DFT results

AuNiPdSn (P3m1, trigonal), +2.4% biaxial strain in the (11-20) plane, other dimensions held by PET-MAD-S 1.6 (machine-learned potential) -> strain energy E$_s$ 15.37 meV atom⁻¹, direction-averaged in-plane stress σ$_{ip}$ (positive for tension) 5.263 GPa
ordered TaWSe$_{3.5}$Te$_{0.5}$ (P1, triclinic), +2.4% uniaxial strain along [001] by r2SCAN+D3(BJ) -> strain energy E$_s$ 3.937 meV atom⁻¹, σ$_{uniaxial}$ (tensile > 0) 2.988 GPa
CuS (P4$_2$/mmc, tetragonal), +1% uniaxial strain along [110] by MACE-MPA-0 (machine-learned potential) -> strain energy E$_s$ 0.115 meV atom⁻¹, σ$_{uniaxial}$ (tensile > 0) 0.205 GPa
PbSnSTe (Pmmn, orthorhombic), -1.2% uniaxial strain along [001] by PET-OMat-S (machine-learned potential) -> strain energy E$_s$ 0.419 meV atom⁻¹, σ$_{uniaxial}$ (tensile > 0) -0.398 GPa
AlTaSe$_2$Te$_2$, 2D sheet, +3% uniaxial strain along a shortest lattice vector, other dimensions held by DFT-PBE (remark: doubtful) -> strain energy E$_s$ 6.390 meV atom⁻¹
Cr$_2$F$_5$ (C2/c, monoclinic), -2.25% uniaxial strain along [010] by PET-OMat-S (machine-learned potential) -> strain energy E$_s$ 2.847 meV atom⁻¹, σ$_{uniaxial}$ (tensile > 0) -2.942 GPa
ordered GaP$_{0.4}$As$_{0.6}$ (I-4m2, tetragonal), -2.4% biaxial strain in the (001) plane, other dimensions held by GFN1-xTB (tight binding) -> strain energy E$_s$ 12.08 meV atom⁻¹, direction-averaged in-plane stress σ$_{ip}$ (positive for tension) -3.683 GPa
AuCu$_3$Sn$_4$ (P2/m, monoclinic), +3% uniaxial strain along [100], other dimensions held by SevenNet-l3i5 (machine-learned potential) -> strain energy E$_s$ 6.161 meV atom⁻¹, σ$_{uniaxial}$ (tensile > 0) 3.080 GPa